We ran r2SCAN's bands and phonons, by Fröhlich's formula on Sr2HgWO6 (P21/c) and found that its Fröhlich polaron coupling constant for the carrier type with stronger coupling, using phonons from r2SCAN is 2.6.
When monoclinic O4 Sb1 Y1 (P2/c) is calculated with r2SCAN's bands and phonons, by Fröhlich's formula, the Fröhlich polaron coupling constant for the carrier type with stronger coupling, using phonons from r2SCAN is 5.5.